DFT results

tetragonal TiHfCN in P4/mmm, tetragonal; PBE; density of states within about 0.2 eV of the Fermi level: 0.311 states/eV per atom; mean Fermi velocity: 6.363 10⁵ m/s; shear modulus (Hill average): 197.8 GPa; Young's modulus (Hill average): 472.3 GPa; elastic constant C11: 491.8 GPa; elastic constant C12: 134.8 GPa